Calculated properties

## Li2CuBiS4 [I-42m]
DFT (r2SCAN) results
remark: doubtful: the cell and its end members may not have kept one structure
energy relative to the composition-weighted average of Cu3BiS4 and Li3BiS4 in their I-42m forms: 11.41 meV atom⁻¹